Task: estimate the hybrid DFT (HSE06) result for a neutral zirconium antisite on the molybdenum site in hexagonal HfZrMoN₃ (No. 186) (48-atom supercell).
Answer: DOS within ~0.4 eV of EF 0.339 states/eV per atom

Task: estimate the DFT (r2SCAN) result for lead replacing aluminum in cubic HfTiAl₄ (No. 216) (1-in-32 replacement) (remark: doubtful).
Answer: ΔE_sub 2.58 eV

Task: estimate the DFT (r2SCAN) result for potassium replacing cesium in tetragonal CsMg₂Zn₂As₃ (No. 115) (1-in-4 replacement).
Answer: unit-cell parameter a 4.296 angstrom, length of lattice vector c 10.66 angstrom, average distance from the impurity site to the 20 nearest atoms 4.080 angstrom and ΔV/V (per-atom volumes) -1.362 %

Task: estimate the DFT-PBEsol result for a (110)-oriented surface of cubic mercuric fluoride (No. 225) (15.7 Å thick film).
Answer: E_vac − E_CBM 6.43 eV

Q: What does hybrid DFT (HSE06) give for phosphorus replacing nitrogen (next to 1 Al and 2 Si) in monoclinic SrAlSiN₃ (No. 4) (1-in-24 replacement)?
A: The calculated largest Eg near the Fermi energy is 4.211 eV and the calculated energy separation between the highest filled and lowest empty states is 4.211 eV.

Q: What does hybrid DFT (HSE06) give for orthorhombic CsRbNa₄As₂ (No. 25)?
A: The unit-cell parameter a is 5.092 angstrom, the unit cell dimension b is 6.999 angstrom, the length of lattice vector c is 7.410 angstrom, the theoretical density is 2.893 g/cm^3, the ⟨dNN⟩ is 3.190 angstrom and the mean As–neighbor distance (6 nearest neighbors) is 3.022 angstrom.

Q: What does r2SCAN+rVV10 give for tetragonal Hf₃Fe₂Cu (No. 123)?
A: The ΔEf is -0.12 eV per atom.

Task: estimate the MS0 result for the (100) surface of LiAgSO4 (I-4) (12.7 Å film).
Answer: E_vac − E_CBM 3.63 eV